Simulation summary

compound  symmetry  functional  magnetic moment [μB/atom]
CdClHgP  Pna21  r2SCAN+rVV10  0.00
intermetallic MgRuSn2  Cmcm  DFT-r2SCAN  0.00